Calculated properties

Crystal  Symmetry  Theory  Bulk modulus K [GPa]
MgLa2Al  Fm-3m  GGA-PBEsol  44